Simulation summary

optB88-vdW run on GeNiSi (space group F-43m, No. 216), keeping the NiAlGe lattice finished: N(E) within ~0.2 eV of EF = 0.359 states/eV per atom, mean magnitude of the group velocity on the Fermi surface = 7.770 10⁵ m/s, largest single-site spin moment (m_max) = 0.000 Bohr magnetons
PBEsol run on AlTa (space group P213, No. 198) finished: N(E) within ~0.2 eV of EF = 0.817 states/eV per atom
r2SCAN+SOC run on AgGa2La (space group R-3m, No. 166) finished: N(E) within ~0.2 eV of EF = 0.412 states/eV per atom, mean magnitude of the group velocity on the Fermi surface = 6.057 10⁵ m/s
r2SCAN+SOC run on VAu3 (space group P4/nmm) finished: N(E) within ~0.2 eV of EF = 0.715 states/eV per atom
vdW-DF-cx run on AsLa2Pd2Sn (space group P-6m2, No. 187), external pressure of 2 GPa finished: N(E) within ~0.2 eV of EF = 0.549 states/eV per atom
r2SCAN+SOC run on CaAgCuSi2 (space group I-4m2) finished: N(E) within ~0.2 eV of EF = 0.271 states/eV per atom
LDA run on Pt5Ru (space group C2/m, No. 12) finished: N(E) within ~0.2 eV of EF = 1.389 states/eV per atom
SCAN+rVV10 run on InRe (space group P6/mmm, No. 191) finished: N(E) within ~0.2 eV of EF = 0.335 states/eV per atom
r2SCAN run on Pb2GeSi5 (space group P3m1) finished: N(E) within ~0.2 eV of EF = 0.134 states/eV per atom
LDA run on Ga3Ti4W (space group P4/mmm, No. 123) finished: N(E) within ~0.2 eV of EF = 0.724 states/eV per atom
HSE06 run on TiNbIn (space group I4mm) finished: N(E) within ~0.2 eV of EF = 0.849 states/eV per atom, mean magnitude of the group velocity on the Fermi surface = 3.159 10⁵ m/s
PBEsol run on GeNbTa (space group Fmmm, No. 69), uniaxial [001] strain of +2% finished: N(E) within ~0.2 eV of EF = 0.682 states/eV per atom, strain energy per atom = 5.346 meV/atom, applied uniaxial stress (σ > 0 for tension) = 5.009 GPa
rev-vdW-DF2 run on HfTi2Ru (space group P4/mmm) finished: N(E) within ~0.2 eV of EF = 1.072 states/eV per atom, mean magnitude of the group velocity on the Fermi surface = 3.121 10⁵ m/s
TPSS run on Hf2TaVC4 (space group Cmmm), on the lattice of Hf2TaNbC4 finished: N(E) within ~0.2 eV of EF = 0.439 states/eV per atom
HSE06 run on ordered BaMg0.5Cd1.5Ge2 (space group C222, No. 21), +0.5% (001) biaxial strain (remark: doubtful) finished: N(E) within ~0.2 eV of EF = 0.243 states/eV per atom
r2SCAN+SOC run on CN3RuTa3 (space group Pm, No. 6) finished: N(E) within ~0.2 eV of EF = 0.156 states/eV per atom
PBEsol run on InCu4Sn (space group F-43m) finished: N(E) within ~0.2 eV of EF = 0.234 states/eV per atom, ħω_p (directional average) = 6.215 eV, direction-averaged ρλ = 13.24 10⁻¹⁶ Ω m²
PBEsol run on Mo3Nb2Ti (space group Cmm2, No. 35), +1.2% (100) biaxial strain finished: N(E) within ~0.2 eV of EF = 1.028 states/eV per atom, strain energy per atom = 5.210 meV/atom, direction-averaged in-plane stress σip (positive for tension) = 4.037 GPa
rMS-RPBEl run on BiNaTe2Zr2 (space group R-3m, No. 166), external pressure of 3 GPa finished: N(E) within ~0.2 eV of EF = 0.370 states/eV per atom
HSE06 run on Mg4ScSr (space group F-43m, No. 216), uniaxial [110] strain of +2.4% finished: N(E) within ~0.2 eV of EF = 0.589 states/eV per atom, strain energy per atom = 2.093 meV/atom, applied uniaxial stress (σ > 0 for tension) = 1.171 GPa
HSE06 run on GaH6Y (space group R-3m, No. 166) finished: N(E) within ~0.2 eV of EF = 0.048 states/eV per atom
rev-vdW-DF2 run on Ga2MgSrZn (space group I-4m2, No. 119), -0.75% (110) biaxial strain finished: N(E) within ~0.2 eV of EF = 0.421 states/eV per atom, strain energy per atom = 0.731 meV/atom, direction-averaged in-plane stress σip (positive for tension) = -0.717 GPa
HSE06 run on AuCaLaNi (space group Amm2, No. 38), keeping the CaLaIrNi lattice finished: N(E) within ~0.2 eV of EF = 0.614 states/eV per atom, mean magnitude of the group velocity on the Fermi surface = 4.253 10⁵ m/s
LDA run on IrNb3 (space group Pm-3n, No. 223) finished: N(E) within ~0.2 eV of EF = 0.702 states/eV per atom
LDA run on CuMn2O6Sn (space group R3, No. 146) finished: N(E) within ~0.2 eV of EF = 0.417 states/eV per atom, spin polarization ratio near the Fermi energy = 90.01 %, largest single-site spin moment (m_max) = 3.537 Bohr magnetons
PBEsol+SOC run on Heusler Fe2GaMn (remark: not the ground state) finished: N(E) within ~0.2 eV of EF = 1.647 states/eV per atom, largest single-site spin moment (m_max) = 1.986 Bohr magnetons, largest orbital moment magnitude on any atom = 0.087 Bohr magnetons
PBEsol run on IrMoSr (space group P4/nmm, No. 129) finished: N(E) within ~0.2 eV of EF = 0.841 states/eV per atom, shear modulus (VRH average) = 32.40 GPa, E_VRH = 85.37 GPa, stiffness matrix element C11 = 179.2 GPa, stiffness matrix element C12 = 80.69 GPa, stiffness matrix element C13 = 51.41 GPa
r2SCAN+SOC run on AlMgSr2 (space group R3m, No. 160) finished: N(E) within ~0.2 eV of EF = 0.838 states/eV per atom, mean magnitude of the group velocity on the Fermi surface = 3.630 10⁵ m/s
PBEsol run on Au3GeSr2 (space group R-3m, No. 166) finished: N(E) within ~0.2 eV of EF = 0.394 states/eV per atom
LAK run on AuGa3La (space group I4mm, No. 107), keeping the LaNiGa3 lattice finished: N(E) within ~0.2 eV of EF = 0.252 states/eV per atom
HSE06 run on AgGa2Hf (space group P4/mmm, No. 123) finished: N(E) within ~0.2 eV of EF = 0.255 states/eV per atom, mean magnitude of the group velocity on the Fermi surface = 8.786 10⁵ m/s
r2SCAN run on B4ScV (space group Immm, No. 71) finished: N(E) within ~0.2 eV of EF = 0.178 states/eV per atom, ħω_p (directional average) = 3.052 eV, direction-averaged ρλ = 25.93 10⁻¹⁶ Ω m²